Simulation summary

r²SCAN+rVV10 predicts that a (210) slab of orthorhombic B4AsP3 (Pmn21, no. 31) has a surface energy of 1.69 J/m².

r²SCAN+rVV10 predicts that a (0001) slab of trigonal Pt7Te13 (P3, no. 143) has an adsorption energy of H by the try's functional of -0.38 eV.

r²SCANh predicts that Cu16Cd7PdSi8Te8S24 (Cm) has an energy above competing phases of 66 meV/atom.

r²SCAN gives cubic PdPbBi (F-43m, no. 216) a formation energy of -0.19 eV per atom.

r²SCAN gives a (210) slab of monoclinic YThSi2 (P21/m, no. 11) (remark: on (210), next to Si, Th and Y) a barrier to splitting adsorbed N2 in r2SCAN of 0.49 eV.

r²SCAN+rVV10 predicts that orthorhombic MgIn2Sb2Te (Cmc21, no. 36) has a net magnetic moment of 0.00 μB per atom.

r²SCAN+rVV10 predicts that Th2FeNiSb2 (I-42d) has a shear modulus of 47 GPa and a Young's modulus of 124 GPa.

r²SCAN+rVV10 gives triclinic YAlI6 (P-1, no. 2) a formation energy of -1.15 eV per atom.